Compound  Symmetry  Method  DOS within ~0.2 eV of E_F [states/eV per atom]
Zr4Au3In  P4/mmm  optB88-vdW  1.016